Computed values

[r²SCAN+rVV10//rev-vdW-DF2] reaction SiH3Cl* → SiH3* + Cl* on Ni/Si-terminated NiSi(111) precovered with 1.9 (EtCp) per nm², 1.54 nm² cell (remark: the same calculation in rev-vdW-DF2 missed its lab check on clean surfaces' barriers; an adsorbed state may be short-lived): forward barrier Ea,fwd, referenced to the adsorbed reactant = 0.22 eV
[RPBE//rev-vdW-DF2] reaction Al(iPr-amd)(C2H5)2* → Al(C2H5)2* + iPr-amd* on Al/Cu-terminated θ-CuAl2(101), iPr-amd: N,N'-diisopropylacetamidinate (remark: the reactant is unbound in this method, so this means little): forward barrier Ea,fwd, referenced to the adsorbed reactant = 0.17 eV
[RPBE//rev-vdW-DF2] decomposition of surface-bound CH3CH2OH to surface-bound CH3CH2O and H on Ru(0001) with 5.9 coadsorbed CH3 per nm², 1.02 nm² cell (remark: the reactant is unbound in this method, so this means little): forward barrier Ea,fwd, referenced to the adsorbed reactant = 0.84 eV
[optB88-vdW//rev-vdW-DF2] surface reaction CH3CH2C(O)CHCCCH_ads → CH2CH2C(O)CHCCCH_ads + H_ads on single-crystal Ir(100) (remark: the same calculation in rev-vdW-DF2 missed its lab check): forward barrier Ea,fwd, referenced to the adsorbed reactant = 0.52 eV
[rev-vdW-DF2] the reaction Rh(CH2CHCHCH2)(Cp)* → Rh(Cp)* + CH2CHCHCH2* on Rh(111) precovered with 10.2 O per nm², 1.57 nm² cell (remark: this method missed its lab check on clean surfaces' barriers; an adsorbate's ring lies on the surface, and has nearly left its metal; DFT didn't follow the whole path): forward barrier Ea,fwd, referenced to the adsorbed reactant = 1.12 eV
[optB88-vdW//rev-vdW-DF2] reaction Ru(tmm)(CO)3* → Ru(CO)3* + tmm* on Al-terminated RuAl(100) precovered with 3.1 CH3CH(CH2)CH3 per nm², 1.61 nm² cell, tmm: trimethylenemethane (remark: the same calculation in rev-vdW-DF2 missed its lab check on clean surfaces' barriers; only an estimate, as no saddle converged): forward barrier Ea,fwd, referenced to the adsorbed reactant = 2.89 eV, transition-state energy referenced to the vapour-phase reactant = 1.52 eV
[RPBE//rev-vdW-DF2] reaction Al(C2H5)3* → Al(C2H5)2* + C2H5* on Al-terminated γ-TiAl(110) precovered with 3.7 N(CH3)2 per nm², 1.37 nm² cell (remark: it may split as it lands; the barrier may be far too high, as the path may not begin at the reactant's lowest pose; the layer rearranges into a higher form than its reference, and a lower one may exist; getting through the layer probably has a higher barrier; the reactant is unbound in this method, so this means little): forward barrier Ea,fwd, referenced to the adsorbed reactant = 1.71 eV
[r²SCAN+rVV10//rev-vdW-DF2] decomposition of surface-bound Nb(CH3)3Cl2 to surface-bound Nb(CH2)(CH3)2Cl2 and H on Si-terminated NbSi2(10-12) bearing an H precoverage of 9.8 per nm², 1.53 nm² cell (remark: the same calculation in rev-vdW-DF2 missed its lab check on clean surfaces' barriers; the layer rearranges into a higher form than its reference, and a lower one may exist; the surface itself rearranges): forward barrier Ea,fwd, referenced to the adsorbed reactant = 0.48 eV
[r²SCAN+rVV10//rev-vdW-DF2] AlClI(ads) → AlI(ads) + Cl(ads) on Al/Cu-terminated η2-CuAl(001) in the b < c < a axis setting (remark: the same calculation in rev-vdW-DF2 missed its lab check): forward barrier Ea,fwd, referenced to the adsorbed reactant = 0.67 eV
[RPBE//rev-vdW-DF2] reaction Ti(CH3)2(Cp)* → Ti(CH3)(Cp)* + CH3* on Si/Ti-terminated Ti5Si3(0001) (remark: the program warned about an electronic state; the barrier may be far too high, as the path may not begin at the reactant's lowest pose): forward barrier Ea,fwd, referenced to the adsorbed reactant = 0.49 eV
[rev-vdW-DF2] CH4* → CH3* + H* on Mo(321) at a CH3 precoverage of 7.2 nm⁻², 1.11 nm² cell (remark: this method missed its lab check on clean surfaces' barriers; the search may have missed a lower arrangement of the layer): forward barrier Ea,fwd, referenced to the adsorbed reactant = 0.99 eV, reverse activation barrier from the separately adsorbed products = 1.41 eV, transition-state energy referenced to the vapour-phase reactant = 0.79 eV, coverage-induced shift of the transition-state energy from its clean-surface value, both relative to the gas phase = 0.50 eV
[r²SCAN+rVV10//rev-vdW-DF2] AlH(CH3)2* → AlH(CH3)* + CH3* on the (110) face of IrAl, Al/Ir-terminated, with 7.8 CH3 nm⁻² preadsorbed, 1.02 nm² cell (remark: the same calculation in rev-vdW-DF2 missed its lab check on clean surfaces' barriers; an adsorbed state may be short-lived; the saddle has no imaginary mode on a rigid slab; the surface itself rearranges; the layer rearranges into a higher form than its reference, and a lower one may exist): forward barrier Ea,fwd, referenced to the adsorbed reactant = 1.73 eV
[RPBE//rev-vdW-DF2] reaction HfCp2Cl2* → Hf(cyclo[CCHCHCHCH])CpCl2* + H* on Hf/N-terminated HfN(100) (remark: the barrier may be too low, as DFT didn't follow the whole path): forward barrier Ea,fwd, referenced to the adsorbed reactant = 0.71 eV, transition-state energy referenced to the vapour-phase reactant = 0.10 eV
[optB88-vdW//rev-vdW-DF2] splitting of adsorbed SiFI2 into adsorbed SiI2 and one fluorine adatom on the silicon-terminated (210) face of HfSi (axis lengths b < c < a) (remark: the same calculation in rev-vdW-DF2 missed its lab check): forward barrier Ea,fwd, referenced to the adsorbed reactant = 0.66 eV
[r²SCAN+rVV10//rev-vdW-DF2] reaction AlH3(N(CH3)3)* → AlH2(N(CH3)3)* + H* on Al/Rh-terminated RhAl(110) precovered with 15.8 Al per nm², 1.01 nm² cell (remark: the same calculation in rev-vdW-DF2 missed its lab check on clean surfaces' barriers; the surface itself rearranges; an adsorbed state may be short-lived; the barrier may be too high, as the path starts above the reactants' lowest state): forward barrier Ea,fwd, referenced to the adsorbed reactant = 0.54 eV
[rev-vdW-DF2] cyclo[CH(SiI2)CHCHCHCH](ads) → Cp(ads) + SiI2(ads) on C54-TiSi2(131) with Si/Ti termination (a < b < c setting) (remark: this method missed its lab check): forward barrier Ea,fwd, referenced to the adsorbed reactant = 0.70 eV
[RPBE//rev-vdW-DF2] reaction Ni(cyclo[C(CHCH3)CHCHCHCH])* → Ni* + cyclo[C(CHCH3)CHCHCHCH]* on Ni-terminated δ-Ni2Si(100) (axes b < a < c) precovered with 15.3 Si per nm², 1.05 nm² cell (remark: the saddle has no imaginary mode on a rigid slab; DFT didn't follow the whole path; the saddle is mainly another motion than the bond's breaking): forward barrier Ea,fwd, referenced to the adsorbed reactant = 0.94 eV, reverse activation barrier from the separately adsorbed products = 0.89 eV
[r²SCAN+rVV10//rev-vdW-DF2] reaction Sc(N(CH3)2)3* → Sc(N(CH3)2)2* + N(CH3)2* on Al/Sc-terminated Al3Sc(111) precovered with 3.4 N(CH3)2 per nm², 2.03 nm² cell (remark: the same calculation in rev-vdW-DF2 missed its lab check on clean surfaces' barriers; the layer rearranges into a higher form than its reference, and a lower one may exist; an adsorbed state may be short-lived): forward barrier Ea,fwd, referenced to the adsorbed reactant = 1.21 eV
[r²SCAN+rVV10//rev-vdW-DF2] dissociation of adsorbed H2 into 2 adsorbed H on Si-terminated NiSi2(111) precovered with Si at 13.0 atoms/nm², 1.15 nm² cell (remark: the same calculation in rev-vdW-DF2 missed its lab check on clean surfaces' barriers; the surface itself rearranges): forward barrier Ea,fwd, referenced to the adsorbed reactant = 0.60 eV, reverse activation barrier from the separately adsorbed products = 1.27 eV, transition-state energy referenced to the vapour-phase reactant = 0.54 eV
[optB88-vdW//rev-vdW-DF2] surface dissociation step C2H2(ad) → 2 CH(ad) on CoSi2(110), Co/Si termination (remark: the same calculation in rev-vdW-DF2 missed its lab check): forward barrier Ea,fwd, referenced to the adsorbed reactant = 1.72 eV, transition-state energy referenced to the vapour-phase reactant = -0.83 eV
[rev-vdW-DF2] the reaction Si(CH3)3(OH)* → Si(CH3)3* + OH* on W(110) (remark: this method missed its lab check): forward barrier Ea,fwd, referenced to the adsorbed reactant = 0.62 eV, transition-state energy referenced to the vapour-phase reactant = -0.44 eV
[RPBE//rev-vdW-DF2] elementary step SiH3N(CH3)2(ads) → SiH2N(CH3)2(ads) + H(ads) on CsCl-structured RuSi(110) terminated by both Ru and Si, at PF3 precoverage of 3.1 nm⁻², 0.97 nm² cell: forward barrier Ea,fwd, referenced to the adsorbed reactant = 0.18 eV, transition-state energy referenced to the vapour-phase reactant = 0.02 eV, coverage-induced shift of the transition-state energy from its clean-surface value, both relative to the gas phase = 0.74 eV
[rev-vdW-DF2] formation of NiCl* and Cl* from NiCl2* on the Al/Ni-terminated NiAl(110) slab with H preadsorbed at an areal density of 12.8 nm⁻², 0.94 nm² cell (remark: this method missed its lab check on clean surfaces' barriers; the layer rearranges into a higher form than its reference, and a lower one may exist; the barrier may be too high, as the path starts above the reactants' lowest state; the saddle has no imaginary mode on a rigid slab): forward barrier Ea,fwd, referenced to the adsorbed reactant = 0.46 eV
[rev-vdW-DF2] elementary step CH3NCH* + * → CH3N* + CH* on Al-terminated Ni2Al3(10-11) (remark: this method missed its lab check): forward barrier Ea,fwd, referenced to the adsorbed reactant = 1.54 eV